Relaxed structures from a DFT study of interstitial O near the interface of SiO2 on the polar faces of 4H-SiC

They can include metastable forms and reference structures, such as a clean host or a free molecule. Learned potentials proposed many of the starting structures, and made any amorphous part.

A periodic cell (C91H8O64Si120, charge +1, net moment 1 μB), relaxed in r2SCAN:
283
Lattice="11.0972 0 0 -0.4268 11.089 0 -0.8096 0.6209 25.9901" pbc="T T T"
C 4.155 4.649 0.272
Si 0.606 3.722 0.459
Si 2.866 5.935 0.533
C 3.22 7.729 0.492
C 4.939 1.692 0.625
C 1.911 2.424 0.608
C 6.188 6.903 0.64
C 10.856 0.165 0.737
C 9.969 3.082 0.679
C 8.296 9.067 0.692
C 2.324 10.614 0.709
C 7.941 1.066 0.754
C 7.048 3.932 0.774
C 9.264 6.077 0.781
C 0.195 8.336 0.793
C 5.312 9.865 0.761
C 1.158 5.422 1.042
Si 3.619 2.971 1.179
Si 5.755 5.18 1.238
Si 1.455 0.729 1.343
Si 7.893 7.349 1.315
Si 4.91 8.128 1.288
Si 1.904 8.865 1.302
Si 7.037 10.354 1.272
Si 4.037 11.094 1.339
Si 6.593 2.219 1.363
Si 8.761 4.353 1.376
Si 9.992 9.554 1.369
Si 9.643 1.419 1.461
Si -0.193 6.661 1.481
O 2.413 5.468 2.083
C 3.597 2.962 3.144
C 1.463 0.719 3.229
C 6.579 2.195 3.24
C 8.728 4.394 3.249
C 5.691 5.153 3.156
C 7.869 7.35 3.206
C 4.859 8.099 3.182
C 1.902 8.835 3.209
C 9.993 9.567 3.25
C 7.022 10.342 3.185
C 4.025 11.077 3.222
C 9.586 1.43 3.303
C -0.241 6.633 3.324
C 0.609 3.654 3.497
C 2.662 5.858 3.477
Si 3.178 1.221 3.845
Si 5.29 3.426 3.841
Si 7.42 5.63 3.837
Si 6.58 8.601 3.823
Si 6.16 0.465 3.859
Si 0.184 1.91 3.922
Si 8.288 2.671 3.89
Si 10.413 4.902 3.92
Si 4.456 6.387 3.859
Si 9.555 7.858 3.899
Si 3.598 9.345 3.856
Si 0.614 10.073 3.865
Si 8.713 10.792 3.89
Si 2.33 4.095 4
Si 1.429 7.168 3.973
C 6.156 0.447 5.75
C 5.293 3.412 5.746
C 7.421 5.624 5.734
C 4.435 6.374 5.749
C 6.571 8.591 5.725
C 3.173 1.203 5.755
C 0.18 1.916 5.809
C 8.285 2.663 5.769
C 10.425 4.889 5.804
C 1.463 7.124 5.826
C 9.561 7.845 5.778
C 3.593 9.332 5.755
C 0.613 10.063 5.765
C 8.709 10.788 5.771
C 2.33 4.121 5.859
Si 1.471 0.697 6.415
Si 9.558 1.421 6.4
Si 6.573 2.167 6.384
Si 3.613 2.9 6.442
Si 0.609 3.644 6.43
Si 8.704 4.39 6.389
Si 5.715 5.136 6.378
Si 2.744 5.873 6.435
Si -0.249 6.619 6.418
Si 7.843 7.356 6.371
Si 4.87 8.101 6.387
Si 1.895 8.847 6.426
Si 9.996 9.569 6.406
Si 7.001 10.305 6.397
Si 4.026 11.054 6.396
C 7.845 7.356 8.244
C 1.468 0.698 8.302
C 9.562 1.417 8.269
C 6.569 2.151 8.267
C 3.609 2.902 8.323
C 0.62 3.65 8.295
C 8.711 4.383 8.262
C 5.712 5.136 8.256
C 2.745 5.87 8.315
C -0.234 6.61 8.279
C 4.873 8.091 8.276
C 1.896 8.834 8.304
C 10 9.565 8.288
C 7.002 10.304 8.288
C 4.023 11.046 8.293
Si 7.861 0.941 8.931
Si 10.017 3.129 8.88
Si 6.977 3.881 8.858
Si 4.023 4.631 8.948
Si 1.034 5.371 8.943
Si 9.141 6.138 8.853
Si 6.15 6.856 8.907
Si 3.176 7.597 8.944
Si 0.183 8.332 8.926
Si 8.284 9.071 8.915
Si 5.298 9.809 8.936
Si 2.321 10.555 8.94
Si -0.677 11.293 8.926
Si 4.877 1.671 8.967
Si 1.896 2.425 8.953
C 10.033 3.114 10.736
C 6.971 3.867 10.707
C 9.146 6.139 10.697
C 7.867 0.941 10.84
C 4.027 4.63 10.847
C 1.038 5.364 10.844
C 6.153 6.85 10.801
C 3.182 7.592 10.842
C 0.181 8.319 10.811
C 8.285 9.065 10.808
C 5.299 9.804 10.838
C 2.316 10.549 10.822
C -0.679 11.297 10.816
C 4.873 1.668 10.887
C 1.895 2.43 10.853
Si 8.717 4.374 11.133
Si 1.46 0.696 11.436
Si 5.76 5.112 11.416
Si -0.272 6.582 11.423
Si 7.869 7.32 11.413
Si 1.885 8.822 11.443
Si 10.001 9.565 11.42
Si 9.574 1.444 11.48
Si 6.596 2.182 11.476
Si 3.592 2.918 11.523
Si 0.589 3.641 11.483
Si 2.753 5.866 11.48
Si 4.891 8.081 11.487
Si 7.011 10.297 11.459
Si 4.011 11.017 11.501
C 8.727 4.355 12.855
C 1.466 0.692 13.29
C 5.806 5.095 13.294
C -0.296 6.55 13.321
C 7.89 7.287 13.306
C 1.868 8.813 13.314
C 10.005 9.576 13.288
C 7.014 10.292 13.345
C 6.611 2.189 13.407
C 0.554 3.641 13.431
C 2.774 5.877 13.38
C 4.911 8.07 13.426
C 4.009 10.994 13.415
C 9.574 1.468 13.459
C 3.575 2.933 13.478
Si 7.626 5.455 13.829
Si 8.345 2.895 13.914
Si 10.185 4.81 13.881
Si 4.546 6.313 13.948
Si 1.41 7.089 13.921
Si 9.586 7.831 13.872
Si 0.608 10.059 13.911
Si 6.159 0.436 13.976
Si 3.155 1.16 13.986
Si 0.217 1.888 14.022
Si 5.338 3.425 13.987
Si 6.654 8.541 13.989
Si 8.719 10.791 13.96
Si 2.241 4.207 14.052
Si 3.548 9.23 14.051
C 8.709 4.425 15.179
H 1.246 7.163 15.367
O 9.534 7.959 15.502
O 6.043 0.408 15.588
O 2.955 1.036 15.618
O 5.498 3.63 15.619
O 4.787 6.173 15.577
O 6.984 8.571 15.621
O 0.663 10.221 15.557
O 8.723 10.529 15.593
O 0.43 1.671 15.682
O 2.001 4.48 15.665
O 3.321 8.949 15.666
Si 1.53 0.55 16.248
Si 8.481 9.016 16.161
H 8.691 4.465 16.265
Si 5.183 4.922 16.546
Si 6.243 0.7 17.146
H 10.415 1.726 17.103
Si 2.396 5.133 17.099
O 2.426 6.748 17.105
Si 3.088 8.233 17.118
O 7.458 1.751 17.293
O 3.877 4.584 17.437
O 6.281 5.274 17.673
O 8.76 8.943 17.727
O 4.909 1.381 17.774
O 4.563 8.136 17.762
O 6.131 10.355 17.846
O 1.22 11.491 17.848
O 10.02 1.478 17.952
O 2.119 9.097 18.085
O 1.478 4.545 18.293
Si 8.61 2.107 18.368
O 8.729 3.728 18.504
Si 5.599 9.024 18.611
O 8.958 6.438 18.68
Si 8.402 7.942 18.942
Si 1.483 10.306 18.951
Si 4.575 2.174 19.149
O 6.789 8.026 19.06
O 3.008 2.552 19.219
Si 5.898 5.007 19.267
O 5.504 3.447 19.404
Si 8.716 5.032 19.465
Si 1.891 3.643 19.584
O 0.071 9.972 19.656
O 8.152 1.395 19.754
H 4.854 5.895 19.767
O 4.839 9.535 19.926
O 0.546 2.919 20.125
O 7.252 5.185 20.142
O 2.497 10.648 20.192
O 4.957 1.145 20.333
O 9.075 8.508 20.288
O 9.83 4.812 20.613
Si 4.06 10.727 20.655
O 2.459 4.6 20.796
Si -0.995 9.633 20.816
Si 8.677 1.109 21.247
Si -0.486 3.527 21.224
O 9.244 10.916 21.307
O 9.556 2.408 21.684
O 1.081 6.637 21.735
Si 1.685 5.171 22.097
O -0.208 8.975 22.085
O 7.363 0.896 22.196
O 4.561 10.564 22.192
O 0.459 4.133 22.416
Si 0.216 7.569 22.73
Si 5.638 11.449 23.026
O 9.98 6.727 23.161
O 2.622 5.4 23.407
O 5.182 1.435 23.809
O 8.45 4.445 23.991
O 1.213 7.85 24.02
O 4.376 3.681 24.122
O 5.168 6.068 24.163
O 4.002 8.278 24.192
O 2.323 10.198 24.185
O 2.647 1.682 24.346
O 9.6 2.06 24.283
Si 9.462 5.719 24.304
O 6.785 8.238 24.273
O 8.762 10.388 24.33
O 6.195 10.619 24.287
O -0.005 11.415 24.285
Si 3.849 5.14 24.429
Si 2.491 8.668 24.63
Si 4.143 2.22 24.715
Si 5.375 7.566 24.748
Si 7.373 9.684 24.827
Si 1.498 11.412 24.844
Si 10.04 0.606 24.859
O -0.308 5.004 24.93
Si 8.576 3.125 24.962
O 7.273 2.148 25.324
O 8.706 6.736 25.337
H 1.254 2.834 25.526
H 6.27 4.524 25.67
H -0.668 8.876 25.69
H 4.489 10.503 25.657

A periodic cell (C91H8O64Si120, charge +2), relaxed in r2SCAN:
283
Lattice="11.0972 0 0 -0.4268 11.089 0 -0.8096 0.6209 25.9901" pbc="T T T"
C 4.15 4.648 0.27
Si 0.603 3.723 0.46
Si 2.864 5.935 0.529
C 3.214 7.728 0.491
C 4.934 1.693 0.624
C 1.907 2.425 0.607
C 6.185 6.904 0.639
C 10.852 0.165 0.736
C 9.966 3.083 0.684
C 8.292 9.068 0.691
C 2.319 10.614 0.708
C 7.936 1.067 0.753
C 7.043 3.933 0.774
C 9.262 6.078 0.781
C 0.192 8.336 0.794
C 5.307 9.866 0.76
C 1.159 5.418 1.07
Si 3.615 2.971 1.171
Si 5.75 5.182 1.233
Si 1.45 0.73 1.337
Si 7.889 7.352 1.311
Si 4.906 8.129 1.283
Si 1.901 8.866 1.297
Si 7.033 10.354 1.265
Si 4.032 11.095 1.335
Si 6.587 2.22 1.358
Si 8.757 4.354 1.37
Si 9.987 9.555 1.365
Si 9.639 1.418 1.457
Si -0.195 6.661 1.483
O 2.409 5.469 2.086
C 3.588 2.963 3.144
C 1.459 0.722 3.229
C 6.571 2.197 3.239
C 5.684 5.155 3.155
C 7.863 7.353 3.206
C 4.853 8.102 3.18
C 1.897 8.839 3.208
C 9.988 9.571 3.25
C 7.016 10.345 3.183
C 4.019 11.079 3.22
C 9.578 1.432 3.304
C 8.72 4.396 3.25
C -0.247 6.639 3.33
C 0.597 3.659 3.546
C 2.655 5.862 3.481
Si 3.174 1.223 3.843
Si 5.285 3.43 3.838
Si 7.411 5.635 3.833
Si 6.574 8.604 3.819
Si 6.154 0.467 3.856
Si 0.175 1.908 3.911
Si 8.279 2.673 3.885
Si 10.401 4.911 3.911
Si 4.452 6.392 3.857
Si 9.547 7.864 3.898
Si 3.593 9.348 3.853
Si 0.608 10.075 3.863
Si 8.705 10.793 3.887
Si 2.326 4.097 4
Si 1.424 7.174 3.973
C 6.152 0.449 5.748
C 5.287 3.416 5.745
C 7.414 5.629 5.732
C 4.431 6.378 5.749
C 6.567 8.594 5.724
C 3.17 1.206 5.756
C 0.177 1.925 5.82
C 8.277 2.666 5.769
C 10.423 4.89 5.816
C 1.46 7.131 5.828
C 9.556 7.851 5.778
C 3.59 9.335 5.754
C 0.609 10.068 5.765
C 8.703 10.792 5.771
C 2.32 4.128 5.877
Si 1.473 0.697 6.413
Si 9.547 1.425 6.394
Si 6.564 2.167 6.38
Si 3.612 2.901 6.441
Si 0.603 3.648 6.435
Si 8.69 4.393 6.379
Si 5.709 5.14 6.375
Si 2.742 5.885 6.436
Si -0.251 6.633 6.413
Si 7.838 7.361 6.368
Si 4.867 8.105 6.384
Si 1.894 8.854 6.424
Si 9.993 9.575 6.404
Si 6.995 10.307 6.394
Si 4.024 11.056 6.394
C 7.843 7.36 8.243
C 1.467 0.701 8.304
C 9.564 1.423 8.271
C 6.567 2.154 8.265
C 3.607 2.905 8.325
C 0.617 3.654 8.306
C 8.711 4.389 8.259
C 5.709 5.139 8.254
C 2.744 5.874 8.316
C -0.238 6.611 8.28
C 4.872 8.094 8.274
C 1.895 8.837 8.303
C 9.998 9.569 8.287
C 7 10.306 8.286
C 4.023 11.048 8.292
Si 9.137 6.145 8.848
Si 7.856 0.939 8.928
Si 10.01 3.135 8.878
Si 6.97 3.882 8.851
Si 4.021 4.634 8.948
Si 1.034 5.377 8.945
Si 6.147 6.86 8.904
Si 3.178 7.603 8.944
Si 0.185 8.34 8.924
Si 8.283 9.075 8.913
Si 5.296 9.811 8.935
Si 2.322 10.557 8.94
Si -0.675 11.296 8.927
Si 4.875 1.67 8.967
Si 1.896 2.425 8.957
C 10.032 3.116 10.746
C 6.975 3.869 10.703
C 9.147 6.14 10.696
C 7.869 0.941 10.837
C 4.029 4.63 10.846
C 1.041 5.366 10.846
C 6.154 6.851 10.797
C 3.184 7.593 10.841
C 0.183 8.319 10.808
C 8.287 9.066 10.805
C 5.301 9.805 10.837
C 2.318 10.549 10.823
C -0.677 11.297 10.816
C 4.875 1.668 10.887
C 1.898 2.429 10.853
Si 8.708 4.386 11.125
Si 1.463 0.695 11.44
Si 5.759 5.117 11.411
Si -0.269 6.585 11.424
Si 7.867 7.325 11.408
Si 1.887 8.823 11.445
Si 10.001 9.565 11.421
Si 9.574 1.44 11.487
Si 6.598 2.18 11.476
Si 3.596 2.918 11.528
Si 0.595 3.643 11.488
Si 2.757 5.868 11.483
Si 4.894 8.082 11.488
Si 7.012 10.295 11.46
Si 4.014 11.016 11.504
C 8.748 4.338 12.853
C 1.472 0.689 13.29
C 5.817 5.089 13.286
C -0.288 6.547 13.319
C 7.899 7.281 13.299
C 1.873 8.809 13.313
C 10.011 9.57 13.286
C 7.02 10.288 13.343
C 6.618 2.184 13.403
C 0.564 3.635 13.431
C 2.783 5.873 13.38
C 4.918 8.066 13.423
C 4.014 10.99 13.416
C 9.581 1.46 13.46
C 3.583 2.93 13.479
Si 7.627 5.457 13.824
Si 8.35 2.883 13.915
Si 10.2 4.808 13.88
Si 1.417 7.087 13.925
Si 9.592 7.829 13.875
Si 0.613 10.057 13.915
Si 6.164 0.431 13.982
Si 3.161 1.157 13.992
Si 0.225 1.884 14.03
Si 5.345 3.421 13.99
Si 4.552 6.311 13.951
Si 6.658 8.539 13.991
Si 8.724 10.784 13.966
Si 2.25 4.205 14.06
Si 3.552 9.227 14.058
C 8.707 4.426 15.161
H 1.249 7.158 15.37
O 9.538 7.952 15.501
O 6.049 0.405 15.589
O 2.96 1.031 15.62
O 5.513 3.629 15.616
O 4.803 6.167 15.572
O 6.991 8.563 15.617
O 0.667 10.219 15.557
O 8.729 10.521 15.593
O 0.439 1.669 15.684
O 1.999 4.48 15.665
O 3.325 8.941 15.666
H 8.683 4.472 16.248
Si 8.487 9.009 16.168
Si 1.536 0.546 16.257
Si 5.191 4.918 16.551
H 10.431 1.734 17.127
Si 2.398 5.128 17.105
O 2.432 6.743 17.099
Si 3.092 8.229 17.126
Si 6.251 0.694 17.153
O 7.468 1.745 17.287
O 3.88 4.577 17.428
O 6.287 5.271 17.674
O 8.767 8.937 17.73
O 4.917 1.374 17.778
O 4.569 8.132 17.762
O 6.141 10.345 17.841
O 1.225 11.487 17.853
O 10.024 1.467 17.962
O 2.119 9.095 18.082
O 1.481 4.538 18.295
Si 8.614 2.105 18.37
O 8.738 3.727 18.487
Si 5.606 9.019 18.614
O 8.966 6.433 18.675
Si 8.408 7.935 18.946
Si 1.485 10.301 18.957
O 6.795 8.018 19.058
Si 4.581 2.168 19.152
O 3.015 2.55 19.217
Si 5.908 5.001 19.272
O 5.512 3.441 19.4
Si 8.727 5.026 19.459
Si 1.896 3.636 19.588
O 0.072 9.967 19.656
O 8.147 1.402 19.756
H 4.863 5.889 19.77
O 4.846 9.534 19.925
O 0.554 2.908 20.13
O 7.265 5.176 20.14
O 2.501 10.639 20.195
O 4.959 1.141 20.338
O 9.079 8.501 20.292
O 9.841 4.803 20.605
Si 4.064 10.722 20.657
O 2.461 4.599 20.797
Si -0.996 9.632 20.817
Si 8.676 1.109 21.247
Si -0.481 3.52 21.225
O 9.24 10.914 21.303
O 9.558 2.404 21.687
O 1.08 6.637 21.735
Si 1.683 5.171 22.095
O -0.207 8.978 22.089
O 7.363 0.895 22.2
O 4.563 10.556 22.195
O 0.459 4.132 22.419
Si 0.214 7.57 22.727
Si 5.637 11.448 23.025
O 9.978 6.728 23.16
O 2.618 5.402 23.408
O 5.179 1.432 23.808
O 8.446 4.45 23.999
O 1.208 7.847 24.023
O 4.378 3.682 24.123
O 5.167 6.067 24.165
O 3.998 8.278 24.193
O 2.32 10.198 24.185
O 2.643 1.685 24.347
O 9.597 2.063 24.286
Si 9.46 5.724 24.303
O 6.784 8.237 24.273
O 8.762 10.387 24.331
O 6.193 10.622 24.292
O -0.009 11.417 24.284
Si 3.848 5.141 24.423
Si 2.487 8.667 24.624
Si 4.141 2.22 24.709
Si 5.372 7.567 24.743
Si 7.371 9.684 24.823
Si 1.495 11.413 24.839
Si 10.036 0.607 24.855
O -0.311 5.014 24.939
Si 8.571 3.127 24.96
O 7.268 2.152 25.326
O 8.706 6.742 25.339
H 1.247 2.834 25.525
H 6.265 4.526 25.67
H -0.673 8.871 25.692
H 4.484 10.505 25.655

A periodic cell (C91H8O64Si120, charge +2), relaxed in r2SCAN:
283
Lattice="11.0972 0 0 -0.4268 11.089 0 -0.8096 0.6209 25.9901" pbc="T T T"
C 3.998 4.644 0.508
C 4.921 1.634 0.655
C 10.005 3.084 0.736
C 6.158 6.851 0.706
C 3.126 7.589 0.656
C 8.274 9.023 0.698
C 10.847 0.11 0.759
C 7.943 1.028 0.773
C 1.877 2.401 0.814
C 7.01 3.884 0.781
C 9.252 6.028 0.801
C 0.198 8.248 0.811
C 5.285 9.802 0.779
C 2.304 10.559 0.759
O 1.032 5.35 1.018
Si 3.631 2.891 1.271
Si 5.722 5.131 1.317
Si 2.789 5.866 1.295
Si 7.867 7.317 1.343
Si 7.019 10.304 1.297
Si 1.448 0.652 1.415
Si 6.578 2.168 1.38
Si 0.584 3.572 1.415
Si 8.716 4.309 1.4
Si 4.874 8.074 1.353
Si 1.892 8.825 1.377
Si 9.979 9.49 1.387
Si 4.025 11.038 1.374
Si 9.631 1.358 1.503
Si -0.207 6.586 1.498
C 3.622 2.901 3.182
C 5.725 5.111 3.206
C 2.767 5.847 3.177
C 7.886 7.311 3.222
C 4.879 8.07 3.226
C 1.905 8.807 3.25
C 7.032 10.308 3.2
C 4.033 11.035 3.246
C 1.466 0.666 3.278
C 9.604 1.397 3.327
C 6.59 2.152 3.251
C 0.612 3.626 3.256
C 8.734 4.358 3.26
C -0.217 6.574 3.311
C 10.002 9.522 3.26
Si 6.168 0.427 3.883
Si 3.187 1.175 3.882
Si 0.208 1.894 3.939
Si 8.294 2.633 3.909
Si 5.311 3.387 3.874
Si 2.348 4.122 3.859
Si 10.433 4.847 3.923
Si 7.437 5.595 3.87
Si 4.467 6.347 3.869
Si 1.504 7.084 3.897
Si 9.578 7.813 3.911
Si 6.596 8.569 3.851
Si 3.611 9.31 3.89
Si 0.617 10.027 3.91
Si 8.726 10.753 3.911
C 2.343 4.127 5.75
C 6.596 8.565 5.742
C 6.172 0.418 5.765
C 3.188 1.175 5.772
C 0.204 1.905 5.801
C 8.3 2.636 5.778
C 5.315 3.384 5.761
C 10.444 4.853 5.783
C 7.446 5.598 5.752
C 4.46 6.346 5.752
C 1.496 7.077 5.77
C 9.587 7.811 5.78
C 3.612 9.306 5.773
C 0.623 10.032 5.79
C 8.729 10.76 5.783
Si 1.485 0.673 6.427
Si 9.581 1.4 6.407
Si 6.589 2.139 6.401
Si 3.617 2.893 6.414
Si 0.641 3.632 6.41
Si 8.728 4.364 6.397
Si 5.736 5.113 6.39
Si 2.768 5.847 6.413
Si -0.215 6.583 6.4
Si 7.868 7.33 6.386
Si 4.891 8.072 6.399
Si 1.912 8.805 6.419
Si 10.013 9.537 6.423
Si 7.02 10.28 6.415
Si 4.041 11.029 6.416
C 1.483 0.678 8.306
C 9.583 1.398 8.271
C 6.588 2.133 8.274
C 3.618 2.892 8.301
C 0.648 3.635 8.275
C 8.735 4.364 8.263
C 5.734 5.118 8.262
C 2.765 5.848 8.297
C -0.208 6.588 8.264
C 7.867 7.338 8.253
C 4.894 8.071 8.282
C 1.912 8.804 8.297
C 10.016 9.542 8.297
C 7.021 10.285 8.298
C 4.04 11.027 8.302
Si 7.88 0.924 8.938
Si 1.915 2.408 8.949
Si 10.043 3.113 8.875
Si 6.998 3.864 8.863
Si 4.041 4.615 8.943
Si 1.057 5.354 8.937
Si 9.166 6.121 8.853
Si 6.171 6.838 8.915
Si 3.195 7.574 8.941
Si 0.203 8.309 8.927
Si 8.302 9.052 8.928
Si 5.315 9.791 8.945
Si 2.337 10.531 8.94
Si -0.659 11.273 8.932
Si 4.889 1.658 8.963
C 10.057 3.103 10.729
C 6.992 3.856 10.709
C 9.168 6.128 10.696
C 7.885 0.93 10.843
C 1.914 2.417 10.848
C 4.046 4.617 10.841
C 1.058 5.352 10.839
C 6.173 6.838 10.806
C 3.2 7.578 10.839
C 0.2 8.304 10.812
C 8.303 9.052 10.816
C 5.317 9.793 10.843
C 2.333 10.533 10.822
C -0.661 11.283 10.819
C 4.888 1.658 10.883
Si 8.739 4.363 11.13
Si 1.479 0.684 11.436
Si 5.779 5.101 11.416
Si -0.251 6.57 11.426
Si 7.889 7.308 11.418
Si 1.904 8.808 11.445
Si 10.021 9.551 11.424
Si 9.594 1.435 11.478
Si 6.613 2.171 11.476
Si 3.61 2.908 11.52
Si 0.609 3.63 11.48
Si 2.772 5.854 11.475
Si 4.909 8.07 11.489
Si 7.029 10.287 11.463
Si 4.028 11.007 11.501
C 8.747 4.348 12.852
C 1.484 0.686 13.291
C 5.824 5.089 13.295
C -0.278 6.544 13.325
C 7.909 7.281 13.314
C 1.887 8.806 13.318
C 10.025 9.568 13.292
C 7.031 10.287 13.347
C 6.628 2.184 13.408
C 0.574 3.635 13.429
C 2.793 5.87 13.373
C 4.928 8.066 13.428
C 4.027 10.99 13.418
C 9.593 1.464 13.451
C 3.594 2.928 13.476
Si 7.645 5.448 13.828
Si 8.364 2.888 13.91
Si 10.204 4.802 13.88
Si 4.562 6.31 13.943
Si 1.43 7.081 13.919
Si 9.604 7.826 13.881
Si 0.626 10.053 13.914
Si 6.178 0.432 13.978
Si 3.173 1.157 13.985
Si 0.233 1.884 14.018
Si 5.356 3.421 13.987
Si 2.262 4.202 14.043
Si 6.671 8.538 13.992
Si 8.738 10.791 13.953
Si 3.566 9.228 14.055
C 8.728 4.417 15.176
H 1.272 7.152 15.366
O 9.547 7.966 15.513
O 6.069 0.411 15.595
O 2.969 1.041 15.619
O 5.513 3.635 15.622
O 4.795 6.18 15.576
O 6.997 8.584 15.627
O 0.683 10.221 15.562
O 8.742 10.544 15.588
O 0.435 1.67 15.683
O 2.028 4.49 15.658
O 3.345 8.965 15.677
Si 1.542 0.557 16.242
Si 8.496 9.034 16.155
H 8.709 4.458 16.261
Si 5.199 4.932 16.539
Si 6.246 0.736 17.146
H 10.429 1.721 17.132
Si 2.42 5.16 17.078
O 2.447 6.772 17.114
Si 3.093 8.264 17.131
O 7.476 1.772 17.302
O 3.894 4.604 17.444
O 4.92 1.463 17.745
O 6.296 5.302 17.667
O 8.764 9.003 17.728
O 1.652 0.433 17.849
O 4.55 8.187 17.82
O 6.099 10.411 17.898
O 10.037 1.529 17.999
O 2.105 9.12 18.093
O 1.488 4.572 18.27
Si 8.616 2.16 18.37
O 8.737 3.786 18.479
O 8.971 6.507 18.669
Si 5.593 9.071 18.661
Si 8.406 8.008 18.94
Si 1.496 10.346 18.953
Si 4.608 2.223 19.137
O 6.797 8.073 19.077
O 3.039 2.597 19.256
Si 5.907 5.059 19.258
O 5.52 3.502 19.427
Si 8.713 5.096 19.423
Si 1.93 3.702 19.559
O 0.095 10.03 19.697
O 8.153 1.51 19.789
H 4.868 5.955 19.757
O 4.876 9.56 20.018
O 0.597 2.98 20.145
O 7.266 5.245 20.133
O 2.524 10.701 20.18
O 5.012 1.177 20.296
O 9.08 8.574 20.292
O 9.837 4.873 20.577
O 2.488 4.723 20.745
Si 4.076 10.786 20.67
Si 10.09 9.712 20.821
Si -0.488 3.589 21.165
Si 8.674 1.193 21.271
O 9.236 10.997 21.311
O 9.59 2.486 21.716
O 1.06 6.78 21.689
Si 1.745 5.35 22.013
O -0.27 9.06 22.137
O 7.377 0.983 22.246
O 4.509 10.714 22.24
O 0.481 4.296 22.346
Si 0.163 7.646 22.722
O 9.897 6.738 23.058
Si 5.627 11.557 23.062
O 2.567 5.568 23.403
O 5.259 1.621 23.852
O 8.497 4.403 24.008
O 1.042 7.762 24.102
O 4.002 3.692 24.228
Si 9.286 5.799 24.174
O 9.714 2.076 24.319
C 0.603 4.204 24.298
O 5.081 5.97 24.321
O 3.875 8.124 24.301
O 6.687 8.213 24.318
O 2.248 10.008 24.321
O 8.691 10.398 24.338
O 6.135 10.633 24.287
O -0.024 11.307 24.321
O 2.663 1.502 24.36
O -0.215 4.983 24.645
Si 3.655 5.19 24.579
Si 4.074 2.194 24.757
Si 5.297 7.503 24.833
Si 2.362 8.475 24.785
Si 7.298 9.682 24.836
Si 1.474 11.284 24.901
Si 9.609 11.653 24.884
Si 8.668 3.093 25.034
O 7.383 2.1 25.353
O 8.763 6.714 25.354
H 1.044 2.936 25.711
H 6.216 4.486 25.677
H -0.635 8.826 25.706
H 4.451 10.433 25.675
